Calculated properties

Q: What does r²SCAN give for fluorine at an interstitial site next to a fluorine substitutional on oxygen in alpha-quartz SiO2 (charge 0, atom: F with 1 Si at 1.59 Å, part of the defect, the lower in binding energy of 2 such)?
A: The ground-state q_Bader(F) is -0.87 e.

Task: estimate the CCSD(T)//ωB97X-D3(BJ) result for dissociative ionization of gaseous FeF(CO)2 into Fe(CO)2 + F⁺ + 2 e⁻ by electron impact (remark: not checked against measurements; a ground state's spin is unsure; spin-contaminated).
Answer: reaction threshold energy from thermochemistry at 0 K 22.22 eV

Task: estimate the ωB97X-D3(BJ) result for gaseous SbF4 (name: antimony tetrafluoride).
Answer: zero point energy (ZPE) 0.212 eV, lowest vibrational frequency in the harmonic approximation 103 cm⁻¹ and max. harmonic vib. freq. 692 cm⁻¹

Task: estimate the r2SCAN+rVV10//rev-vdW-DF2 result for the reaction Al(Me-amd)Cl2* → Al(Me-amd)Cl* + Cl* on Al-terminated RuAl(100) (Me-amd: N,N'-dimethylacetamidinate) (remark: the same calculation in rev-vdW-DF2 missed its lab check; the top lies below the separated reactants or products).
Answer: intrinsic activation energy of the surface step, from the adsorbed reactant 0.55 eV and E_a,app (from the gas-phase reactant) -1.92 eV

Q: What does LAK on r2SCAN geometries give for SnO2 (P42/mnm) with a substitutional arsenic concentration of 1.7×10²¹ cm⁻³ (6.25% of the tin positions) (periodic dopants in the neutral charge state, lattice vectors of the r2SCAN-relaxed undoped host, spin-orbit effects omitted) (remark: not checked against measurements)?
A: The conduction band edge shift ΔE_c on doping (lowest split level) is -0.524 eV, the unfolded spectral weight of the lowest component of the split conduction band minimum is 86 %, the shift with doping of the next-to-lowest level of the split conduction band minimum (CBM) is 1.988 eV and the fraction of conduction-band-edge spectral weight in the second lowest of the split levels is 12 %.

Q: What does r2SCAN with HSE06 band edges give for a magnesium substitutional on indium in wurtzite InN (P63mc) (μ_Mg − μ_Mg(elemental) = -1.4 eV, μ_In − μ_In(elemental) = 0 eV) (remark: an unsure finite-size correction; not checked against measurements)?
A: The formation energy in the -1 charge state with the Fermi level at the valence band maximum is 1.95 eV and the midgap formation energy is 1.61 eV.

Task: estimate the r2SCAN+rVV10 result for one triplet O2 molecule in Si27C18O45H54 supercell representing low-k OSG (SiCOH) with 2 terminal methyls per 3 Si (energetically preferred site in one glass model, centered 2.62 Å from the nearest atom of the unperturbed network, closest approach O–H at 2.61 Å, guest at rest) (remark: the glass is a bond-switching model; the search can miss sites where the gas takes an electron or reacts).
Answer: sum of the net Bader charges of the molecule's atoms -0.03 e, ratio of the molecule's spin magnetic moment to its gas-phase value 0.99, molecular bond length d 1.225 Å, greatest distance moved by any atom of the glass 0.39 Å and strain energy E_strain of the host glass 0.01 eV

Task: estimate the PBE0-D3(BJ) result for gaseous TaF2(OH)3.
Answer: molecular dipole 3.10 D, HOMO energy level -9.89 eV, calculated E_gap (HOMO-LUMO) 8.34 eV, E_ZPVE 115.4 kJ mol⁻¹, S°_298 380 J/(mol K) and harmonic frequency of the mode with the highest IR intensity 3931 cm⁻¹